First-principles data

We ran r²SCAN, for the best-conducting or the mean polarisation on Li2MgSb [Fm-3m] and found that its photon energy at which the imaginary part of the interband dielectric function reaches 1 (highest-conductivity polarization or polarization average) is 1.35 eV and its lowest plasmon energy for the electric field along the most conductive direction or averaged over directions is 1.53 eV.
We ran r²SCAN, for the best-conducting or the mean polarisation on tetragonal RbPt₄Si₄ [I4/m] and found that its photon energy at which the imaginary part of the interband dielectric function reaches 1 (highest-conductivity polarization or polarization average) is 0.49 eV and its lowest plasmon energy for the electric field along the most conductive direction or averaged over directions is 14.02 eV.
When Li2Sb [P-62c] is calculated with r²SCAN, for the best-conducting or the mean polarisation, the photon energy at which the imaginary part of the interband dielectric function reaches 1 (highest-conductivity polarization or polarization average) is 0.46 eV.
We ran r²SCAN+rVV10, for the best-conducting or the mean polarisation on tetragonal ScNiC [P4₂/mmc] and found that its photon energy at which the imaginary part of the interband dielectric function reaches 1 (highest-conductivity polarization or polarization average) is 0.32 eV and its lowest plasmon energy for the electric field along the most conductive direction or averaged over directions is 14.37 eV.
We ran r²SCAN+rVV10, for the best-conducting or the mean polarisation on rhombohedral NaTa₃S₆ [R32] and found that its photon energy at which the imaginary part of the interband dielectric function reaches 1 (highest-conductivity polarization or polarization average) is 2.35 eV and its lowest plasmon energy for the electric field along the most conductive direction or averaged over directions is 1.12 eV.
When monoclinic Sr₅Cu₆ThO₁₂ [C2/m] is calculated with r²SCAN+rVV10, for the best-conducting or the mean polarisation, the photon energy at which the imaginary part of the interband dielectric function reaches 1 (highest-conductivity polarization or polarization average) is 1.89 eV and the lowest plasmon energy for the electric field along the most conductive direction or averaged over directions is 1.94 eV.
We ran r²SCAN, for the best-conducting or the mean polarisation on Li3CuCl2 [P4/nmm] and found that its photon energy at which the imaginary part of the interband dielectric function reaches 1 (highest-conductivity polarization or polarization average) is 0.67 eV.
When cubic Li₂CdSb [Fm-3m] is calculated with r²SCAN, for the best-conducting or the mean polarisation, the photon energy at which the imaginary part of the interband dielectric function reaches 1 (highest-conductivity polarization or polarization average) is 1.24 eV and the lowest plasmon energy for the electric field along the most conductive direction or averaged over directions is 1.37 eV.
When trigonal ScBe₂P₂ [P-3m1] is calculated with r²SCAN, for the best-conducting or the mean polarisation, the photon energy at which the imaginary part of the interband dielectric function reaches 1 (highest-conductivity polarization or polarization average) is 0.50 eV and the lowest plasmon energy for the electric field along the most conductive direction or averaged over directions is 18.78 eV.
When trigonal Li₃AgH₂ [P-3m1] is calculated with r²SCAN, for the best-conducting or the mean polarisation, the photon energy at which the imaginary part of the interband dielectric function reaches 1 (highest-conductivity polarization or polarization average) is 0.50 eV and the lowest plasmon energy for the electric field along the most conductive direction or averaged over directions is 2.95 eV.
When tetragonal Ca₃Cu₂O₄Br₂ [I4/mmm] is calculated with r²SCAN, for the best-conducting or the mean polarisation, the photon energy at which the imaginary part of the interband dielectric function reaches 1 (highest-conductivity polarization or polarization average) is 1.49 eV and the lowest plasmon energy for the electric field along the most conductive direction or averaged over directions is 1.58 eV.
When rhombohedral NaZrSe₂ [R-3m] is calculated with r²SCAN+rVV10, for the best-conducting or the mean polarisation, the photon energy at which the imaginary part of the interband dielectric function reaches 1 (highest-conductivity polarization or polarization average) is 2.01 eV and the lowest plasmon energy for the electric field along the most conductive direction or averaged over directions is 1.57 eV.
We ran r²SCAN, for the best-conducting or the mean polarisation on SrPdP [P-6m2] and found that its photon energy at which the imaginary part of the interband dielectric function reaches 1 (highest-conductivity polarization or polarization average) is 0.70 eV and its lowest plasmon energy for the electric field along the most conductive direction or averaged over directions is 3.49 eV.
When rhombohedral Sr₃Mg₂Au₂Te₂ [R-3m] is calculated with r²SCAN+rVV10, for the best-conducting or the mean polarisation, the photon energy at which the imaginary part of the interband dielectric function reaches 1 (highest-conductivity polarization or polarization average) is 0.36 eV and the lowest plasmon energy for the electric field along the most conductive direction or averaged over directions is 10.07 eV.
We ran r²SCAN+rVV10, for the best-conducting or the mean polarisation on monoclinic RbKI₃ [Cm] and found that its photon energy at which the imaginary part of the interband dielectric function reaches 1 (highest-conductivity polarization or polarization average) is 5.15 eV and its lowest plasmon energy for the electric field along the most conductive direction or averaged over directions is 3.10 eV.
When CaAl2TaN4 [P-3m1] is calculated with r²SCAN+rVV10, for the best-conducting or the mean polarisation, the photon energy at which the imaginary part of the interband dielectric function reaches 1 (highest-conductivity polarization or polarization average) is 0.41 eV and the lowest plasmon energy for the electric field along the most conductive direction or averaged over directions is 1.77 eV.
When hexagonal ArHfCl₃ [P6₃/mmc] is calculated with r²SCAN+rVV10, for the best-conducting or the mean polarisation, the photon energy at which the imaginary part of the interband dielectric function reaches 1 (highest-conductivity polarization or polarization average) is 0.38 eV and the lowest plasmon energy for the electric field along the most conductive direction or averaged over directions is 2.40 eV.
We ran r²SCAN+rVV10, for the best-conducting or the mean polarisation on K2IrC2 [P-3m1] and found that its photon energy at which the imaginary part of the interband dielectric function reaches 1 (highest-conductivity polarization or polarization average) is 2.43 eV.
We ran r²SCAN+rVV10, for the best-conducting or the mean polarisation on 2H-tantalum ditelluride [P6₃/mmc] and found that its photon energy at which the imaginary part of the interband dielectric function reaches 1 (highest-conductivity polarization or polarization average) is 0.56 eV and its lowest plasmon energy for the electric field along the most conductive direction or averaged over directions is 0.57 eV.
We ran r²SCAN+rVV10, for the best-conducting or the mean polarisation on orthorhombic Ca₂GaN [Cmcm] and found that its photon energy at which the imaginary part of the interband dielectric function reaches 1 (highest-conductivity polarization or polarization average) is 0.36 eV and its lowest plasmon energy for the electric field along the most conductive direction or averaged over directions is 11.34 eV.
We ran r²SCAN+rVV10, for the best-conducting or the mean polarisation on Cs2BH4 [P3m1] and found that its photon energy at which the imaginary part of the interband dielectric function reaches 1 (highest-conductivity polarization or polarization average) is 6.64 eV and its lowest plasmon energy for the electric field along the most conductive direction or averaged over directions is 1.65 eV.
We ran r²SCAN+rVV10, for the best-conducting or the mean polarisation on orthorhombic Ba₂PbSb₂ [Immm] and found that its photon energy at which the imaginary part of the interband dielectric function reaches 1 (highest-conductivity polarization or polarization average) is 0.41 eV.
We ran r²SCAN+rVV10, for the best-conducting or the mean polarisation on rhombohedral Na₂ScH₄ [R-3m] and found that its photon energy at which the imaginary part of the interband dielectric function reaches 1 (highest-conductivity polarization or polarization average) is 1.04 eV and its lowest plasmon energy for the electric field along the most conductive direction or averaged over directions is 2.33 eV.
When trigonal Li₃TlN [P3m1] is calculated with r²SCAN+rVV10, for the best-conducting or the mean polarisation, the photon energy at which the imaginary part of the interband dielectric function reaches 1 (highest-conductivity polarization or polarization average) is 0.75 eV and the lowest plasmon energy for the electric field along the most conductive direction or averaged over directions is 5.20 eV.
When hexagonal CaAs [P-62m] (wavelength: 633, thickness: 10) is calculated with PBEsol, for the best-conducting or the mean polarisation, the photon energy at which the imaginary part of the interband dielectric function reaches 1 (highest-conductivity polarization or polarization average) is 1.35 eV.
When Rb3Cl2 [R-3m] is calculated with r²SCAN, for the best-conducting or the mean polarisation, the photon energy at which the imaginary part of the interband dielectric function reaches 1 (highest-conductivity polarization or polarization average) is 6.89 eV and the lowest plasmon energy for the electric field along the most conductive direction or averaged over directions is 1.60 eV.
We ran r²SCAN, for the best-conducting or the mean polarisation on hexagonal PbNb₃S₆ [P6₃/mcm] and found that its photon energy at which the imaginary part of the interband dielectric function reaches 1 (highest-conductivity polarization or polarization average) is 0.34 eV and its lowest plasmon energy for the electric field along the most conductive direction or averaged over directions is 0.77 eV.
When orthorhombic Na₄SnSb₃ [Pmm2] is calculated with r²SCAN+rVV10, for the best-conducting or the mean polarisation, the photon energy at which the imaginary part of the interband dielectric function reaches 1 (highest-conductivity polarization or polarization average) is 3.30 eV and the lowest plasmon energy for the electric field along the most conductive direction or averaged over directions is 1.45 eV.
We ran r²SCAN+rVV10, for the best-conducting or the mean polarisation on Cs2PdAu [P-3m1] and found that its photon energy at which the imaginary part of the interband dielectric function reaches 1 (highest-conductivity polarization or polarization average) is 0.93 eV and its lowest plasmon energy for the electric field along the most conductive direction or averaged over directions is 4.28 eV.
When rhombohedral TlBa₂TeO₆ [R-3] is calculated with r²SCAN, for the best-conducting or the mean polarisation, the photon energy at which the imaginary part of the interband dielectric function reaches 1 (highest-conductivity polarization or polarization average) is 0.54 eV.
When monoclinic TaBr₂F [C2/m] is calculated with r²SCAN, for the best-conducting or the mean polarisation, the photon energy at which the imaginary part of the interband dielectric function reaches 1 (highest-conductivity polarization or polarization average) is 5.13 eV and the lowest plasmon energy for the electric field along the most conductive direction or averaged over directions is 1.38 eV.
We ran r²SCAN+rVV10, for the best-conducting or the mean polarisation on orthorhombic AgBaO₂ [Cmcm] and found that its photon energy at which the imaginary part of the interband dielectric function reaches 1 (highest-conductivity polarization or polarization average) is 2.93 eV and its lowest plasmon energy for the electric field along the most conductive direction or averaged over directions is 2.62 eV.